We ran GGA-PBE on Lu2 Nb1 O8 Ta1 (P2) (remark: doubtful) and found that its mean electron effective mass is 3.57 m_e.